Computed values

formula & space group & case & theory & remark & result \\
\hline
β-Si3N4 & P63/m & Ti atom occupying a Si lattice site complexed with an Al atom occupying a Si lattice site (Ti_Si–Al_Si), charge 0, spin 1/2, about C1 symmetry, nucleus: N with 3 Si at 1.74 to 1.76 Å, 2.8 Å from the atom with the most spin & r2SCAN on HSE06 geometries & - & ¹⁴N nuclear quadrupole coupling constant -1.19 MHz; integrated spin magnetization in the atom's Voronoi volume 0.123 electrons \\
clean Ru(0001) & - & band of the rock of CH3 bonded to Al and Ru (the higher in wavenumber of 2 such; one mode per cell) at the reacting site after the step AlMe3 → AlMe2* + Me*, simulation cell of 1.0 nm² & rev-vdW-DF2 & not checked against measurements; the product may have lower forms & surface-normal component of the infrared intensity per cell 0.0 km/mol \\
reaction Rh(C2H4)2(acac)* → Rh(CH3C(O)CHC(CH2)O)(C2H4)2* + H* on Rh(111) precovered with 15.9 Si per nm² & - & 1.57 nm² cell, acac: acetylacetonate & r2SCAN+rVV10//rev-vdW-DF2 & the same calculation in rev-vdW-DF2 missed its lab check on clean surfaces' barriers; the slab's lower magnetic state isn't used & energy barrier for the surface reaction from the adsorbed initial state 1.85 eV; reverse activation barrier from the separately adsorbed products 3.71 eV; transition-state energy relative to the gas-phase reactant 0.80 eV \\
CoCl2 adsorbed on the Si-terminated (111) face of CoSi2 after preadsorption of 3.6 N(CH3)2 species per nm² & - & A = 1.12 nm² & rev-vdW-DF2 & - & q_Bader(ads) -1.02 e; adsorption-induced work function change 0.80 eV; highest adsorbate normal-mode frequency (harmonic approximation) 307 1/cm \\